{"compound": "SiH3(NMe2) adsorbed on bare zinc-blende ZnS(110)", "system": "coverage 0.82 per nm², intact", "method": "r²SCAN+rVV10", "shortest bond from adsorbate N to surface Zn [Å]": 2.16, "largest change in Si-N bond length on adsorption [Å]": 0.074, "largest change in C-N bond length on adsorption [Å]": 0.035, "largest change in Si-H bond length on adsorption [Å]": -0.012}